Computed values

With HSE06 hybrid DFT, we obtain for a tantalum substitutional on cadmium in magnesium cadmium telluride (Mg3CdTe4) (No. 215) (ordered phase of the alloy) a distance from the Ta atom to its nearest neighbour, Te (charge +3) of 2.62 Å, a displacement of the Ta atom from the lattice site (charge +3) of 0.03 Å, a distance from the Ta atom to its nearest neighbour, Te (charge +1) of 2.75 Å, a displacement of the Ta atom from the lattice site (charge +1) of 0.01 Å, a distance from the Ta atom to its nearest neighbour, Te (charge 0) of 2.78 Å and a displacement of the Ta atom from the lattice site (charge 0) of 0.09 Å.